Relaxed structures from a DFT study of interstitial O near the interface of Al2O3 on cation-terminated In0.5Ga0.5As(001)

They can include metastable forms and reference structures, such as a clean host or a free molecule. Learned potentials proposed many of the starting structures, and made any amorphous part.

A periodic cell (Al58As48Ga28H2In28O99, charge +1, net moment 1 μB), relaxed in r2SCAN:
263
Lattice="11.849 0 0 0 11.7451 0 0.4268 0.5867 31.418" pbc="T T T"
Ga 9.02 2.998 0.041
In 6.56 5.505 -0.001
In 0.682 0.086 0.056
O 7.404 10.195 0.089
In 11.476 6.182 0.178
O 10.384 11.447 0.42
Ga 8.579 8.829 0.542
In 6.029 11.737 0.465
Ga 2.95 9.046 0.858
As 7.589 1.703 1.638
As 10.144 4.551 1.683
As 4.597 4.778 1.699
As 1.556 7.296 1.711
As 1.644 1.671 1.834
As 7.333 7.231 1.86
As 9.989 10.408 1.864
As 4.358 10.57 2.049
In 0.076 9.018 3.104
In 11.768 3.109 3.165
In 6.002 3.171 3.19
Ga 3.015 6.019 3.244
Ga 8.841 0.273 3.285
Ga 8.868 5.97 3.278
In 5.918 8.913 3.337
Ga 2.982 0.299 3.413
As 1.614 4.531 4.633
As 10.277 7.565 4.601
As 4.422 1.744 4.743
As 10.23 1.695 4.736
As 1.588 10.474 4.705
As 7.535 10.456 4.71
As 7.548 4.558 4.784
As 4.278 7.505 4.765
In 11.895 6.092 6.09
Ga 8.935 9.003 6.149
In 5.955 0.189 6.206
In 11.844 0.203 6.177
Ga 8.916 3.133 6.246
Ga 2.991 3.158 6.182
In 5.942 6.064 6.204
Ga 2.943 9.025 6.202
As 1.627 1.675 7.621
As 10.316 4.633 7.619
As 1.599 7.543 7.636
As 7.56 7.563 7.622
As 4.338 10.477 7.646
As 10.268 10.468 7.637
As 7.553 1.658 7.679
As 4.342 4.606 7.658
Ga 2.991 0.221 9.104
Ga 8.93 0.195 9.126
In 5.961 3.156 9.133
In 11.898 3.158 9.112
Ga 2.993 6.093 9.097
Ga 8.946 6.099 9.08
In 5.959 9.025 9.115
In 11.863 9.016 9.119
As 4.36 1.685 10.573
As 10.307 1.673 10.574
As 1.627 4.66 10.566
As 7.584 4.655 10.555
As 4.376 7.525 10.568
As 10.295 7.529 10.588
As 1.614 10.506 10.556
As 7.566 10.483 10.581
In 6.017 0.267 12.04
Ga 3.001 3.194 11.998
Ga 8.962 3.193 12.011
Ga 2.976 9.005 11.971
Ga 8.924 8.996 12.035
In 6.015 6.11 12.08
In 11.909 6.104 12.101
In 11.902 11.967 12.084
As 4.367 10.47 13.358
As 1.628 1.793 13.481
As 7.604 1.783 13.489
As 4.387 4.619 13.485
As 1.642 7.616 13.55
As 10.28 10.448 13.493
As 10.332 4.602 13.552
As 7.622 7.554 13.583
Ga 3.056 11.998 14.74
Ga 3.039 6.1 14.929
In 5.971 9.123 14.901
Ga 8.978 12.017 14.885
In 5.951 3.172 15.013
In 11.921 3.197 15.115
Ga 8.997 6.036 15.066
In 11.788 8.973 15.066
As 1.592 10.689 16.194
As 4.487 1.442 16.327
As 7.455 10.75 16.303
As 4.487 7.543 16.374
As 10.361 1.556 16.492
As 7.629 4.522 16.527
As 1.766 4.695 16.486
As 10.367 7.415 16.678
Ga 2.898 9.05 17.389
Ga 8.765 9.108 17.496
Ga 3.089 2.905 17.625
In 6.425 6.448 17.781
In 0.445 0.489 18.009
Ga 8.886 2.812 17.997
O 1.526 8.001 18.139
In 6.104 0.395 18.275
In 0.493 6.189 18.294
O 7.384 8.165 18.39
O 1.635 2.131 18.58
O 7.869 1.491 18.928
O 4.374 3.331 18.926
H 9.664 3.701 19.002
O 2.828 10.03 19.06
O 8.774 10.164 19.12
O 3.418 6.024 19.489
O 4.362 0.713 19.59
Al 1.372 8.988 19.573
O 5.751 10.26 19.663
O 0.763 4.644 19.763
Al 4.626 4.838 19.767
O 6.118 5.83 19.779
Al 7.243 9.307 19.755
O 11.525 9.356 19.833
O 11.696 11.781 19.943
Al 1.189 2.973 20.066
Al 10.222 10.663 20.117
Al 4.061 10.797 20.115
O 11.834 6.987 20.472
Al 4.419 2.252 20.569
Al 8.057 1.482 20.75
O 11.51 2.525 20.829
O 6.32 2.206 20.905
O 2.315 8.33 20.921
Al 3.15 6.824 20.966
O 9.622 0.513 21.107
O 2.65 2.946 21.069
Al 0.505 5.538 21.244
O 7.242 8.229 21.199
Al 6.259 6.72 21.338
Al 11.048 8.369 21.34
O 4.808 4.034 21.361
O 9.634 9.59 21.432
O 8.614 3.109 21.504
Al 11.476 0.861 21.612
O 3.226 10.646 21.761
Al 6.767 3.701 21.905
O 7.402 11.939 21.943
Al 10.342 3.304 21.953
O 2.179 5.685 21.982
O 4.608 6.941 21.958
O 4.35 1.211 22.177
O 11.008 4.931 22.233
O 1.29 0.957 22.388
Al 3.13 4.093 22.413
O 6.987 5.457 22.354
Al 2.219 9.269 22.431
O 9.928 7.417 22.453
Al 8.535 8.582 22.504
O 0.402 9.068 22.521
Al 6.032 1.103 22.61
Al 9.053 11.485 22.796
Al 2.907 12.117 22.813
O 10.934 11.461 23.008
O 11.041 2.344 23.273
O 6.593 2.704 23.358
Al 10.325 6.063 23.478
O 1.662 3.771 23.579
O 2.984 8.153 23.598
O 4.225 4.773 23.673
O 8.623 9.98 23.692
Al 1.066 2.094 23.791
Al 3.892 6.596 23.755
Al 11.892 10.265 23.797
O 7.655 7.722 23.856
O 8.911 1.104 24.006
Al 7.332 6.014 24.038
O 1.883 10.384 24.029
O 9.007 5.203 24.248
O 2.843 1.314 24.347
O 6.204 0.485 24.401
O 11.83 6.428 24.373
Al 7.405 1.773 24.595
Al 1.258 5.178 24.641
O 5.367 6.833 24.704
Al 10.346 1.697 24.944
Al 2.518 9.037 25.057
Al 8.277 8.964 25.122
Al 5.097 4.678 25.211
O 6.846 4.802 25.236
O 2.705 6.006 25.181
O 11.099 9.607 25.223
O 12.13 1.532 25.275
O 9.557 7.59 25.522
O 6.459 9.6 25.454
Al 11.508 7.835 25.645
Al 8.551 4.136 25.706
Al 3.749 1.506 25.844
O 10.259 3.371 25.771
Al 5.514 8.18 25.854
Al 6.152 11.278 25.893
O 4.665 3.077 25.975
O 7.885 2.506 26.055
O 1.095 4.408 26.238
O 1.358 8.384 26.176
O 3.851 8.793 26.177
O 9.838 0.546 26.44
O 4.651 11.89 26.59
O 8.719 9.691 26.749
Al 10.396 10.534 26.716
Al 0.784 1.129 26.888
Al 2.679 5.17 26.924
O 4.576 5.436 26.867
Al 11.487 3.721 26.974
Al 9.516 6.619 26.997
O 11.273 6.661 26.976
O 12.212 11.216 26.996
O 2.469 1.52 27.088
O 6.667 7.534 27.111
O 8.74 5.068 27.225
O 6.994 12.048 27.295
Al 8.513 1.284 27.527
Al 2.727 8.14 27.558
Al 4.87 3.765 27.723
O 2.044 6.496 27.936
O 11.891 2.305 27.973
Al 5.65 6.399 28.118
Al 7.878 8.732 28.088
O 3.1 3.883 28.158
O 10.968 9.476 28.213
Al 5.414 0.559 28.353
Al 12.218 6.227 28.364
O 4.307 7.686 28.404
O 4.906 2.238 28.542
O 11.502 4.632 28.52
O 6.251 4.709 28.487
O 9.068 7.397 28.459
Al 0.556 10.396 28.503
O 8.488 2.673 28.586
O 2.136 9.553 28.633
Al 3.095 2.033 28.682
Al 7.98 4.276 28.692
O 6.467 9.712 28.757
O 9.099 11.983 29.11
O 3.686 11.994 29.152
Al 10.228 8.4 29.466
Al 5.354 8.581 29.511
Al 12.117 3.321 29.585
O 11.718 7.277 29.617
O 8.718 9.41 29.626
O 12.031 11.725 29.642
Al 7.73 10.898 29.691
O 6.262 7.09 29.783
Al 3.126 10.503 29.767
O 6.374 12.087 29.85
O 1.856 2.306 30.002
Al 10.45 0.744 30.078
O 8.332 4.744 30.432
O 10.725 2.529 30.474
O 4.301 9.435 30.592
O 0.938 4.598 30.784
H 3.914 4.205 30.981
Ga 2.477 3.727 31.242
O 10.425 8.46 31.276
O 2.19 10.682 31.257

A periodic cell (Al58As48Ga28H2In28O99, charge -1, net moment 1 μB), relaxed in r2SCAN:
263
Lattice="11.849 0 0 0 11.7451 0 0.4268 0.5867 31.418" pbc="T T T"
O 1.844 10.19 0.087
Ga 9.105 3.301 0.178
O 7.819 10.494 0.202
In 11.47 6.614 0.271
Ga 2.652 3.423 0.363
In 6.146 0.048 0.483
O 10.597 11.508 0.483
Ga 3.1 9.109 0.848
Ga 8.802 9.083 0.927
As 7.624 1.886 1.639
As 4.28 4.888 1.596
As 10.275 4.803 1.744
As 1.645 1.667 1.832
As 1.602 7.48 1.823
As 7.353 7.409 1.852
As 10.27 10.67 2.002
As 4.484 10.643 2.075
In 5.885 3.371 3.027
In 0.048 3.232 3.144
In 0.209 9.181 3.238
Ga 8.889 0.457 3.298
Ga 3 6.081 3.299
Ga 8.858 6.156 3.294
Ga 3.023 0.406 3.383
In 6.023 9.022 3.414
As 10.315 7.709 4.646
As 4.459 1.877 4.718
As 10.279 1.885 4.741
As 1.607 4.652 4.742
As 7.506 4.666 4.713
As 4.291 7.633 4.782
As 1.706 10.616 4.812
As 7.607 10.619 4.757
In 11.879 6.213 6.139
In 5.986 0.34 6.191
In 11.874 0.353 6.165
Ga 3.025 3.25 6.191
Ga 8.901 3.281 6.211
In 5.959 6.179 6.182
Ga 8.978 9.136 6.175
Ga 3.016 9.126 6.264
As 10.295 4.747 7.648
As 7.585 7.666 7.631
As 1.66 1.782 7.657
As 7.584 1.784 7.692
As 4.379 4.711 7.672
As 1.631 7.641 7.675
As 4.398 10.61 7.682
As 10.32 10.6 7.659
Ga 3.018 0.318 9.123
Ga 8.961 0.31 9.124
In 5.988 3.263 9.14
In 11.903 3.264 9.101
Ga 3.019 6.179 9.106
Ga 8.944 6.205 9.101
In 5.995 9.126 9.12
In 11.894 9.122 9.128
As 4.388 1.783 10.593
As 10.334 1.773 10.594
As 1.646 4.742 10.579
As 7.603 4.746 10.593
As 4.406 7.617 10.58
As 10.318 7.63 10.602
As 1.645 10.594 10.584
As 7.604 10.577 10.593
In 6.038 0.346 12.037
Ga 3.015 3.273 12.007
Ga 8.981 3.275 12.025
Ga 2.997 9.077 11.979
Ga 8.949 9.084 12.045
In 11.918 0.302 12.088
In 6.025 6.196 12.092
In 11.923 6.184 12.097
As 4.391 10.539 13.364
As 7.628 1.85 13.502
As 1.648 1.86 13.496
As 4.404 4.691 13.499
As 10.305 10.525 13.514
As 10.357 4.675 13.567
As 7.649 7.625 13.594
As 1.663 7.678 13.562
Ga 3.071 0.309 14.742
Ga 8.991 0.336 14.899
Ga 3.05 6.154 14.938
In 5.988 9.181 14.898
In 5.965 3.228 15.012
In 11.932 3.25 15.121
Ga 9.018 6.101 15.073
In 11.802 9.023 15.067
As 1.611 10.731 16.198
As 4.508 1.487 16.326
As 7.472 10.795 16.311
As 4.512 7.59 16.372
As 10.378 1.608 16.514
As 7.652 4.563 16.53
As 1.785 4.731 16.496
As 10.392 7.46 16.687
Ga 2.918 9.085 17.379
Ga 8.78 9.142 17.488
Ga 3.091 2.925 17.623
In 6.43 6.473 17.78
In 0.442 0.496 18.022
Ga 8.892 2.853 18.014
O 1.554 8.022 18.122
In 6.112 0.421 18.274
In 0.52 6.206 18.306
O 7.401 8.188 18.376
O 1.645 2.131 18.576
O 7.882 1.515 18.932
O 4.377 3.334 18.927
H 9.65 3.744 19.033
O 2.845 10.052 19.062
O 8.781 10.192 19.115
O 3.404 6.015 19.487
O 4.373 0.714 19.593
Al 1.396 9.008 19.556
Al 7.258 9.317 19.749
O 5.763 10.263 19.667
O 0.758 4.621 19.754
Al 4.624 4.842 19.767
O 6.113 5.837 19.769
O 11.542 9.343 19.797
O 11.716 11.769 19.967
Al 1.19 2.957 20.066
Al 10.239 10.656 20.118
Al 4.08 10.799 20.125
O 11.841 6.959 20.445
Al 4.417 2.251 20.571
Al 8.059 1.482 20.752
O 11.513 2.504 20.83
O 6.317 2.208 20.902
O 2.323 8.321 20.899
Al 3.143 6.807 20.973
O 9.626 0.498 21.118
O 2.649 2.925 21.066
Al 0.501 5.511 21.237
O 7.252 8.219 21.175
Al 6.258 6.718 21.335
Al 11.063 8.345 21.304
O 4.798 4.029 21.357
O 9.655 9.543 21.387
O 8.616 3.096 21.512
Al 11.488 0.852 21.646
O 3.247 10.623 21.771
Al 6.759 3.695 21.91
O 4.606 6.912 21.949
O 7.395 11.939 21.928
Al 10.347 3.282 21.959
O 2.171 5.655 21.971
O 4.342 1.201 22.181
O 11.003 4.91 22.222
O 6.972 5.445 22.344
O 1.304 0.93 22.412
Al 3.124 4.072 22.413
O 9.963 7.395 22.44
Al 2.223 9.243 22.422
Al 8.562 8.561 22.471
O 0.406 9.058 22.475
Al 6.023 1.087 22.615
Al 9.038 11.509 22.809
Al 2.918 12.084 22.836
O 10.926 11.446 23.03
O 11.072 2.318 23.269
O 6.558 2.698 23.36
Al 10.312 6.035 23.476
O 1.678 3.736 23.582
O 2.954 8.086 23.569
O 8.613 9.974 23.641
O 4.229 4.724 23.682
Al 1.116 2.053 23.84
Al 3.898 6.548 23.785
O 7.687 7.697 23.801
Al 11.876 10.212 23.784
O 8.898 1.174 23.96
Al 7.261 6.018 24.045
O 1.869 10.327 24.019
O 8.978 5.183 24.212
O 6.216 0.459 24.383
O 2.838 1.252 24.386
O 11.81 6.345 24.403
Al 7.379 1.774 24.595
O 5.418 6.825 24.638
Al 1.27 5.122 24.676
Al 10.375 1.704 24.919
Al 2.477 8.958 25.036
Al 8.248 8.941 25.068
Al 5.107 4.515 25.208
O 6.847 4.749 25.219
O 2.71 5.967 25.194
O 11.056 9.511 25.162
O 12.148 1.552 25.324
O 6.431 9.551 25.355
O 9.534 7.552 25.517
Al 11.463 7.751 25.649
Al 8.587 4.159 25.685
O 10.29 3.39 25.791
Al 5.504 8.143 25.833
Al 3.72 1.397 25.924
Al 6.119 11.21 25.862
O 4.692 2.937 25.956
O 7.893 2.517 26.054
O 1.306 8.303 26.141
O 3.824 8.689 26.113
O 1.15 4.288 26.244
O 9.801 0.496 26.285
Al 10.354 10.487 26.642
O 4.607 11.742 26.56
O 8.662 9.707 26.656
O 4.617 5.303 26.824
O 12.157 11.112 26.843
Al 0.754 1.018 26.943
Al 11.55 3.67 27.034
Al 2.715 5.062 26.979
O 11.204 6.589 27.028
Al 9.436 6.69 27.047
O 6.678 7.472 27.024
O 2.425 1.458 27.163
O 8.754 5.089 27.212
O 7.003 12.026 27.207
Al 8.485 1.241 27.32
Al 2.757 7.996 27.499
Al 4.927 3.628 27.732
O 11.539 2.091 27.921
O 2.006 6.41 27.907
Al 7.679 8.879 28.029
Al 5.696 6.343 28.089
O 3.186 3.789 28.183
O 10.916 9.464 28.153
O 4.284 7.49 28.312
Al 0.647 10.185 28.278
Al 12.198 6.255 28.416
O 6.074 9.735 28.398
Al 5.459 12.028 28.423
O 4.984 2.054 28.46
O 8.799 2.724 28.455
O 6.318 4.623 28.46
O 8.936 7.51 28.459
O 2.179 9.325 28.531
O 11.851 4.535 28.617
Al 8.062 4.313 28.684
Al 3.146 1.924 28.785
O 9.382 12.182 28.942
Al 10.244 1.945 29.167
O 3.78 11.902 29.241
Al 10.066 8.529 29.446
Al 5.177 8.592 29.384
O 8.542 9.605 29.434
O 1.079 11.398 29.422
O 6.258 7.182 29.697
O 11.562 7.266 29.652
Al 2.772 10.57 29.777
O 6.637 12.063 29.838
O 1.748 2.249 29.899
Al 8.214 11.228 29.864
Al 0.675 3.648 30.035
O 8.497 4.789 30.325
O 10.866 2.922 30.528
O 4.112 9.38 30.504
H 4.084 3.349 30.768
O 1.486 4.764 31.101
O 10.378 8.742 31.217
In 1.096 0.725 31.295
In 6.926 6.146 31.399

A periodic cell (Al58As48Ga28H2In28O99, charge -1, net moment 1 μB), relaxed in r2SCAN:
263
Lattice="11.849 0 0 0 11.7451 0 0.4268 0.5867 31.418" pbc="T T T"
Ga 9.078 3.124 0.12
O 7.767 10.473 0.057
Ga 2.454 3.309 0.198
In 11.696 6.336 0.34
In 5.405 6.463 0.293
Ga 8.675 8.861 0.308
In 6.201 0.109 0.38
Ga 3.072 9.183 0.673
As 7.6 1.866 1.68
As 10.202 4.705 1.717
As 4.05 4.774 1.72
As 10.508 10.934 1.726
As 1.561 1.653 1.839
As 7.348 7.484 1.789
As 1.579 7.642 1.829
As 4.425 10.737 1.938
In 5.87 3.365 3.038
Ga 8.973 0.422 3.199
In 11.828 3.26 3.178
Ga 8.809 6.091 3.208
In 11.804 9.207 3.183
Ga 2.953 6.239 3.32
In 5.991 9.141 3.291
Ga 2.987 0.378 3.359
As 10.216 7.655 4.615
As 4.394 1.886 4.691
As 10.265 1.856 4.747
As 1.584 4.713 4.706
As 7.457 4.686 4.703
As 1.611 10.588 4.733
As 7.617 10.649 4.671
As 4.332 7.717 4.753
In 5.977 0.354 6.128
In 11.831 6.221 6.122
Ga 8.925 9.139 6.13
In 11.873 0.345 6.168
Ga 2.988 3.292 6.165
Ga 8.868 3.276 6.184
In 5.933 6.22 6.176
Ga 2.971 9.16 6.209
As 1.635 1.814 7.639
As 4.348 4.741 7.649
As 10.256 4.75 7.63
As 1.599 7.667 7.634
As 7.555 7.693 7.63
As 4.368 10.638 7.629
As 10.281 10.597 7.628
As 7.544 1.795 7.666
Ga 3.005 0.347 9.097
Ga 8.928 0.316 9.1
In 5.956 3.284 9.121
In 11.869 3.279 9.095
Ga 2.979 6.206 9.086
Ga 8.92 6.224 9.093
In 11.865 9.137 9.111
In 5.948 9.155 9.102
As 4.367 1.804 10.583
As 10.3 1.781 10.578
As 1.614 4.765 10.566
As 7.574 4.762 10.577
As 4.368 7.64 10.564
As 10.297 7.645 10.595
As 1.624 10.617 10.558
As 7.568 10.597 10.579
In 6.015 0.368 12.041
Ga 2.988 3.295 11.997
Ga 8.956 3.29 12.021
Ga 2.97 9.104 11.977
Ga 8.919 9.103 12.036
In 11.896 0.318 12.078
In 5.996 6.219 12.079
In 11.899 6.204 12.104
As 4.368 10.561 13.37
As 1.625 1.878 13.487
As 7.607 1.869 13.508
As 4.376 4.716 13.49
As 10.28 10.542 13.507
As 10.329 4.693 13.568
As 7.618 7.647 13.587
As 1.639 7.703 13.566
Ga 3.048 0.335 14.754
Ga 8.977 0.354 14.911
Ga 3.029 6.177 14.948
In 5.964 9.2 14.913
In 5.94 3.259 15.01
In 11.92 3.273 15.123
Ga 8.983 6.121 15.078
In 11.777 9.051 15.079
As 1.587 10.759 16.212
As 4.499 1.515 16.329
As 7.464 10.804 16.327
As 4.486 7.612 16.391
As 10.375 1.631 16.515
As 7.614 4.596 16.541
As 1.77 4.751 16.51
As 10.363 7.478 16.692
Ga 2.878 9.099 17.399
Ga 8.756 9.151 17.532
Ga 3.094 2.95 17.648
In 6.396 6.496 17.829
Ga 8.883 2.878 18.007
In 0.436 0.53 18.055
O 1.511 8.035 18.138
In 6.11 0.435 18.284
In 0.483 6.217 18.326
O 7.375 8.206 18.42
O 1.664 2.15 18.612
O 7.896 1.523 18.916
O 4.373 3.371 18.958
H 9.641 3.788 19.009
O 2.809 10.055 19.076
O 8.771 10.186 19.161
O 3.467 6.077 19.549
O 4.351 0.734 19.552
Al 1.358 9 19.589
O 5.742 10.277 19.683
O 0.823 4.653 19.77
Al 4.644 4.864 19.822
O 6.14 5.851 19.825
Al 7.239 9.335 19.802
O 11.495 9.337 19.84
O 11.719 11.762 19.978
Al 1.221 2.981 20.106
Al 4.057 10.82 20.118
Al 10.226 10.668 20.159
O 11.825 6.97 20.473
Al 4.426 2.262 20.573
Al 8.082 1.479 20.74
O 11.51 2.528 20.794
O 6.336 2.202 20.879
O 2.305 8.324 20.924
Al 3.192 6.849 21.046
O 9.634 0.508 21.106
O 2.676 2.967 21.124
O 7.252 8.239 21.23
Al 0.559 5.539 21.254
Al 11.025 8.348 21.345
O 4.84 4.038 21.403
Al 6.282 6.728 21.402
O 8.628 3.105 21.49
O 9.622 9.59 21.48
Al 11.466 0.885 21.657
O 3.219 10.628 21.753
Al 10.358 3.307 21.942
Al 6.773 3.683 21.907
O 7.403 11.894 21.877
O 2.211 5.68 22.006
O 4.647 6.969 22.044
O 4.377 1.156 22.106
O 11.055 4.92 22.215
O 1.3 0.952 22.36
O 7.038 5.43 22.356
Al 2.185 9.267 22.429
Al 3.168 4.117 22.497
O 9.927 7.388 22.478
O 0.373 9.055 22.5
Al 6.049 1.066 22.567
Al 8.529 8.564 22.559
Al 9.021 11.446 22.809
Al 2.918 12.116 22.768
O 10.897 11.447 23.033
O 11.082 2.302 23.219
O 6.575 2.671 23.34
Al 10.394 6.028 23.482
O 1.686 3.771 23.646
O 2.902 8.114 23.596
O 4.274 4.815 23.748
O 8.546 9.945 23.749
Al 1.131 2.063 23.809
Al 11.838 10.226 23.802
O 8.889 1.16 23.902
Al 3.896 6.628 23.887
O 7.628 7.651 23.864
Al 7.506 5.925 24.016
O 1.821 10.393 23.987
O 9.106 5.077 24.19
O 2.905 1.363 24.251
O 6.218 12.165 24.316
O 11.861 6.372 24.409
Al 7.386 1.742 24.576
Al 1.272 5.126 24.767
Al 10.396 1.601 24.873
O 5.234 6.854 24.992
Al 2.423 9.06 25.019
O 12.167 1.38 25.216
Al 8.165 8.875 25.199
O 11.06 9.499 25.19
Al 5.165 4.816 25.339
O 6.936 4.827 25.253
O 2.726 5.954 25.298
O 9.544 7.451 25.552
O 6.38 9.51 25.588
Al 8.653 4.072 25.706
Al 11.482 7.761 25.68
Al 3.766 1.619 25.783
O 10.337 3.281 25.768
Al 6.003 11.219 25.791
O 7.889 2.472 26.047
O 4.779 3.112 26.027
O 1.316 8.317 26.131
O 3.726 9.02 26.112
Al 5.358 8.173 26.232
O 9.768 12.152 26.187
O 1.09 4.399 26.362
O 4.538 11.918 26.462
Al 10.38 10.449 26.706
O 2.374 1.931 26.798
O 8.758 9.569 26.782
Al 0.894 0.992 26.866
Al 2.753 5.187 27.031
O 11.305 6.586 27.044
O 12.087 11.153 26.957
Al 11.517 3.602 27.087
O 4.671 5.393 27.059
Al 9.541 6.556 27.081
O 6.915 12.018 27.13
O 6.88 7.425 27.162
Al 8.503 1.133 27.291
O 8.874 4.949 27.252
Al 2.673 8.236 27.5
Al 4.895 3.589 27.835
O 11.652 2.017 27.893
O 2.132 6.556 27.998
O 4.504 7.921 28.026
O 3.141 3.906 28.244
Al 5.888 6.263 28.177
Al 8.012 8.613 28.169
O 11.029 9.412 28.233
Al 5.491 12.107 28.324
Al 0.458 6.201 28.407
O 8.987 2.494 28.451
O 6.42 4.421 28.46
O 4.598 1.913 28.566
Al 2.758 2.12 28.572
O 9.205 7.348 28.569
Al 0.468 10.56 28.58
O 2.067 12.098 28.589
Al 8.193 4.067 28.714
O 11.784 4.517 28.661
O 1.978 9.466 28.654
O 9.201 11.86 28.699
O 6.805 9.703 28.832
O 4.58 10.651 28.967
Al 10.443 1.388 29.169
Al 5.299 8.924 29.328
Al 2.929 10.8 29.309
Al 10.42 8.359 29.54
Al 7.975 10.948 29.64
O 6.167 7.124 29.705
O 11.768 7.14 29.731
O 6.644 12.228 29.744
O 8.925 9.373 29.809
O 11.588 11.756 29.777
O 1.751 2.432 30.062
Al 0.459 3.638 30.101
O 8.595 4.598 30.299
O 10.863 2.641 30.589
H 4.116 3.579 30.737
O 4.677 8.797 31.023
O 2.493 10.921 31.016
O 1.299 4.821 31.138
In 0.985 0.716 31.286
O 10.721 8.634 31.378
